First-principles data

TlInO2 (R-3m) by r2SCANh => computed least direct gap 2.08 eV, density 9.51 g/cm³
tetragonal LiLuTe<sub>2</sub> (P-42<sub>1</sub>m, no. 113) by hybrid DFT (HSE06) => computed least direct gap 1.61 eV
tetragonal HgF<sub>2</sub> (mercuric fluoride) (I4<sub>1</sub>/amd, no. 141) by hybrid DFT (HSE06) => computed least direct gap 3.22 eV
cubic Li<sub>3</sub>PSe<sub>4</sub> (lithium tetraselenophosphate) (I-43m, no. 217) by HSEsol => computed least direct gap 1.54 eV, density 3.81 g/cm³, energy above competing phases 54 meV/atom